Formula; Symmetry; System; Theory; Result
ZnSbSe; Pmn21; -; r2SCAN+rVV10; average DOS within approximately ±0.2 eV of the Fermi level 0.303 states/eV per atom
Ruddlesden-Popper Ba2SnO4; -; +1.6% (001) biaxial strain; DD-RSH-CAM; calculated VBM–CBM gap 5.58 eV
MoW2B6; R-3m; -; HSE06; average volume per atom 8.7 Å3/atom
WZrS2Se2; P3m1, #156; -; optB88-vdW; average volume per atom 22.0 Å3/atom